First-principles data

Calculations on a surface O atom (bonded to H and Si, and to Al of the adsorbate; donating an H bond to O; 0.1 Å below the adsorbate-free surface's top heavy atom) beside the adsorbed product of the step Al-O-H* + Hf(NMe2)4 → Al-O-Hf(NMe2)3* + HNMe2 (earlier: AlMe3 monomer binds at O-H and loses Me as CH4, then H2O replaces the grafted group's Me with OH, releasing CH4 (twice)) on low-cristobalite SiO₂ (101) facet terminated by single silanols at 4.9/nm² (adsorbed at a surface density of 0.61 × 10¹⁴ per cm²) with PBEsol ΔSCF on r2SCAN+rVV10 geometries (remark: its lab check passed, but had no case like this; the product may have lower forms) yield a core-level O 1s binding energy (from the vacuum level of the adsorbate-free surface, calibrated to one measured line) of 539.83 eV and a core-level O 1s binding-energy shift (relative to the substrate's own line) of 1.89 eV.